HSE06+D3 predicts that Cd3Zn2TeSe4 (space group P1) has an energy of formation of -0.69 eV per atom.